Computed values

The complex formed by a substitutional Al impurity at the Zr site and a substitutional W impurity at the Hf site (Al$_{\mathrm{Zr}}$–W$_{\mathrm{Hf}}$) in HZO (Pc, no. 7) (polar orthorhombic phase, Hf and Zr in alternate (001) planes, charge -3, spin 1, about C1 symmetry, nucleus: Zr with 7 O at 2.06 to 2.45 Å and 1 W at 2.77 Å, 2.77 Å from the atom with the most spin) was studied in HSE (remark: hardly checked against measurements for such a metal; the isotropic part is numerically unsure by about 3 MHz; the isotropic part lacks core polarization), where its A(⁹¹Zr) principal value (smallest in magnitude) equals -0.24 MHz, its A(⁹¹Zr) principal value (middle in magnitude) equals 2.46 MHz and its ⁹¹Zr principal hyperfine coupling constant of largest magnitude equals 6.47 MHz.